We ran ωB97X-D3(BJ) on the product complex for the gas-phase ligand-exchange reaction Si(CH3)2(OCH3)2 + Al(CH3)3 → Si(CH3)3(OCH3) + Al(CH3O)(CH3)2 (singlet) and found that its Al-O bond distance (bond that forms during the reaction) is 1.74 Å and its MBO of the Al–O bond that forms in the reaction is 0.96.